monoclinic ZrO2 (P21/c), Ta_{Zr}–Mg_{Zr} complex, charge 0, spin 1/2, about C1 symmetry, nucleus: Zr with 7 O at 2.03 to 2.27 Å, 2.2 Å from the atom with the most spin / PBEsol on HSE06 geometries (remark: this charge is never the stable one; the isotropic part is numerically unsure by about 3 MHz; the isotropic part lacks core polarization) / ⁹¹Zr Fermi contact term A_iso 8.61 MHz
α-quartz SiO2 (P3221), Zr on Si's site next to interstitial K, charge 0, spin 1/2, about C1 symmetry, nucleus: Zr with 4 O at 1.98 to 2.03 Å, part of the defect and with the most spin / DD-PBE0 on HSE06 geometries (remark: hardly checked against measurements for such a metal; this charge is never the stable one; much of the isotropic part may be the PAW potential's error; the isotropic part is numerically unsure by about 3 MHz; the orbital term is left out, and may be large; the isotropic part lacks core polarization) / ⁹¹Zr Fermi contact term A_iso -307 MHz
ZrSiO4 (I41/amd), vacancy of O next to interstitial H, charge 0, spin 1/2, about Cs symmetry, nucleus: Zr with 7 O at 2.14 to 2.29 Å, with the most spin / DFT-HSE06 (remark: hardly checked against measurements for such a metal; this charge is never the stable one; much of the isotropic part may be the PAW potential's error; the isotropic part is numerically unsure by about 3 MHz; the orbital term is left out, and may be large; the isotropic part lacks core polarization) / ⁹¹Zr Fermi contact term A_iso 50.6 MHz
α-Al2O3 (R-3c), Zr_{Al}–Ca_{Al} complex, charge +1, spin 1/2, about C1 symmetry, nucleus: Zr with 6 O at 2.01 to 2.09 Å, part of the defect, 5.37 Å from the atom with the most spin / PBEsol on HSE06 geometries (remark: the isotropic part is numerically unsure by about 3 MHz; the isotropic part lacks core polarization) / ⁹¹Zr Fermi contact term A_iso 0.73 MHz
wurtzite AlN (P63mc), O on N's site next to Zr on Al's site, charge -1, spin 1/2, about Cs symmetry, nucleus: Zr with 1 O at 2.11 Å and 4 N at 2.11 to 2.80 Å, part of the defect and with the most spin / r2SCAN on HSE06 geometries (remark: hardly checked against measurements for such a metal; much of the isotropic part may be the PAW potential's error; the isotropic part is numerically unsure by about 3 MHz; the orbital term is left out, and may be large; the isotropic part lacks core polarization; in a test radical the isotropic part was over 25% off the all-electron value) / ⁹¹Zr Fermi contact term A_iso -1.38 MHz
HfZrO4 (Pc), Sr_{Hf}–Sc_{Hf} complex, polar orthorhombic phase, Hf and Zr in alternate (001) planes, charge 0, spin 1/2, about C1 symmetry, nucleus: Zr with 7 O at 2.02 to 2.32 Å, 2.12 Å from the atom with the most spin / DFT-HSE06 (remark: a lower, rearranged state exists; the isotropic part is numerically unsure by about 3 MHz; the isotropic part lacks core polarization) / ⁹¹Zr Fermi contact term A_iso 15.0 MHz
monoclinic HfO2, Zr_{Hf}–In_{Hf} complex, charge +1, spin 1, about C1 symmetry, nucleus: Zr with 7 O at 2.04 to 2.22 Å, part of the defect, 2.15 Å from the atom with the most spin / r2SCAN on HSE06 geometries (remark: the isotropic part is numerically unsure by about 3 MHz; the isotropic part lacks core polarization; in a test radical the isotropic part was over 25% off the all-electron value) / ⁹¹Zr Fermi contact term A_iso 4.83 MHz